Calculations on GeSi₇C₈ (space group R3m, #160) (uniaxially strained by -3% along [0001]) with PBE yield a volume of 10.4 A^3/atom. With MACE-MPA-0 (machine-learned potential), we obtain for Hf₂ZrGeO₈ (space group Amm2, #38) a volume of 11.3 A^3/atom. Calculations on Mg₃Cd₄SeTe₆ (space group Cm, #8) (+1% isotropic strain within the (001) plane) with PBEsol yield a distance from Cd to its farthest first-shell neighbor of 2.813 Å and an ε_zz (z normal to the (001) plane) of -1.214 %. Calculations on graphite (C) (space group P6₃/mmc, #194) (+1% isotropic strain within the (0001) plane) with rev-vdW-DF2 yield an ε_zz (z normal to the (0001) plane) of 0.195 %.